First-principles data

F on O's site next to Hf on Zr's site in monoclinic ZrO2 (P21/c) (charge 0, spin 1/2, on the O site with 3 Zr at a mean 2.09 Å, about C1 symmetry, nucleus: Zr with 7 O at 2.07 to 2.26 Å, 3.39 Å from the atom with the most spin) was studied in PBEsol on HSE06 geometries (remark: hardly checked against measurements for such a metal; much of the isotropic part may be the PAW potential's error; the isotropic part is numerically unsure by about 3 MHz; the orbital term is left out, and may be large; the isotropic part lacks core polarization), where its a<sub>iso</sub>(⁹¹Zr) equals -5.83 MHz.

Within DD-PBE0 on HSE06 geometries, Al on Hf's site next to Si on Hf's site in HfZrO4 (Pc) (polar orthorhombic phase, Hf and Zr in alternate (001) planes, charge 0, spin 1/2, about C1 symmetry, nucleus: Zr with 7 O at 2.05 to 2.32 Å, 3.44 Å from the atom with the most spin) (remark: a lower, rearranged state exists; the isotropic part is numerically unsure by about 3 MHz; the isotropic part lacks core polarization) is found to have an a<sub>iso</sub>(⁹¹Zr) of 3.57 MHz.